Calculated properties

| Formula | Symmetry | Case | Method | Remark | Result |
|---|---|---|---|---|---|
| Pb3HfTi2O9 | P-3m1 | -3% biaxial strain in the (10-10) plane | PBE | - | lattice constant c 6.857 Å; density 9.025 g/cm³; mean distance to the nearest neighbour 2.109 Å; shortest distance from Hf to its first shell of neighbours 2.062 Å; longest distance from Hf to its first shell of neighbours 2.075 Å; strain normal to the (10-10) plane 2.207 % |
| tetragonal Fe2Pt2Co3 | I4/mmm | under biaxial strain of +1.5% in the (100) plane | PBE | - | lattice constant c 25.59 Å; density 12.39 g/cm³; mean distance to the nearest neighbour 2.567 Å; shortest distance from Fe to its first shell of neighbours 2.632 Å; longest distance from Fe to its first shell of neighbours 2.704 Å; strain normal to the (100) plane -1.017 % |
| trigonal Ge2ScGaTe5 | P3m1 | - | rev-vdW-DF2 | doubtful | lattice constant c 17.05 Å |
| NaLiNb2O6 | R3 | -1% biaxial strain in the (11-20) plane | PBEsol | - | lattice constant c 13.67 Å; density 4.614 g/cm³; mean distance to the nearest neighbour 1.953 Å; shortest distance from Nb to its first shell of neighbours 1.876 Å; longest distance from Nb to its first shell of neighbours 2.125 Å; strain normal to the (11-20) plane 0.663 % |